DFT results

Task: estimate the r2SCAN result for the (110) surface plane of chalcopyrite BeGeP$_2$.
Answer: surface energy 1.12 J m⁻²

Task: estimate the r2SCAN result for the (112) surface of Pd4PbAs3 [Imm2].
Answer: surface energy 0.73 J m⁻²

Task: estimate the r²SCAN+rVV10 result for the (10$\bar{1}$4) surface plane of RbCeTe$_2$ [R$\bar{3}$m].
Answer: surface energy 0.38 J m⁻²

Task: estimate the r2SCAN result for the (101) surface plane of Ag$_2$CdGeTe$_4$ [I$\bar{4}$].
Answer: surface energy 0.26 J m⁻²

Q: What does r2SCAN give for the (01$\bar{1}$5) surface plane of HfTi$_2$C$_2$ [R$\bar{3}$m]?
A: The surface energy is 2.04 J m⁻².

Task: estimate the r2SCAN result for the (100) surface plane of Al$_7$RhTi$_8$N$_{16}$ [P$\bar{1}$].
Answer: surface energy 1.67 J m⁻²

Q: What does PBEsol give for the (11$\bar{2}$1) surface plane of Hf$_6$NiSb$_2$ [P$\bar{6}$2m] (no spin)?
A: The surface energy is 1.86 J m⁻².

Task: estimate the PBEsol result for the (21$\bar{3}$1) surface plane of Co$_4$AlGe$_3$ [R3].
Answer: surface energy 1.96 J m⁻²

Task: estimate the r2SCAN result for the (110) surface plane of Tb$_2$Ir$_2$Si [C2/c].
Answer: surface energy 1.48 J m⁻²

Task: estimate the r²SCAN+rVV10 result for the (100) surface of In2SbS [P4/mmm] (remark: perhaps lowered by a distortion).
Answer: surface energy 0.47 J m⁻²

Q: What does r²SCAN+rVV10 give for the (001) surface plane of Rb$_2$TiO$_3$ [Cmce]?
A: The surface energy is 0.41 J m⁻².

Task: estimate the r2SCAN result for the (100) surface plane of Mg$_{16}$OS$_{15}$ [I$\bar{4}$3m].
Answer: surface energy 1.30 J m⁻²

Q: What does r2SCAN give for the (110) surface plane of ordered Rb$_{0.75}$Li$_{0.25}$O$_2$ [I4/mmm]?
A: The surface energy is 0.20 J m⁻².

Task: estimate the r²SCAN+rVV10 result for the (10$\bar{1}$4) surface plane of MgZnTi$_2$O$_6$ [R3].
Answer: surface energy 1.27 J m⁻²

Q: What does r2SCAN give for the (111) surface plane of BaBi$_3$ [C2/m]?
A: The surface energy is 0.34 J m⁻².

Task: estimate the r2SCAN result for the (102) surface of Pd3Cu3Ga2 [P-4m2].
Answer: surface energy 1.50 J m⁻²

Task: estimate the r2SCAN result for the (111) surface plane of La$_2$MgO$_4$ [Cmce].
Answer: surface energy 1.05 J m⁻²

Task: estimate the r²SCAN+rVV10 result for the (211) surface of AgCu2GeTe4 [I-42m].
Answer: surface energy 0.56 J m⁻²

Task: estimate the r2SCAN result for the (0001) surface plane of Li$_3$Ni$_4$Sn$_2$ [P$\bar{3}$m1].
Answer: surface energy 0.65 J m⁻²

Q: What does r2SCAN give for the (110) surface of Sn7TaW8O32 [P1]?
A: The surface energy is 0.48 J m⁻².

Task: estimate the r2SCAN result for the (102) surface plane of Cd$_2$SnAs$_4$ [Pnma].
Answer: surface energy 0.51 J m⁻²

Task: estimate the r2SCAN result for the (001) surface of α-MgPd3 [I4/mmm].
Answer: surface energy 1.60 J m⁻²

Task: estimate the r2SCAN result for the (112) surface plane of Mg$_3$HfRh$_4$ [P4/mmm].
Answer: surface energy 1.87 J m⁻²

Q: What does r²SCAN+rVV10 give for the (011) surface plane of ZrSnF$_6$ [P2/c]?
A: The surface energy is 0.49 J m⁻².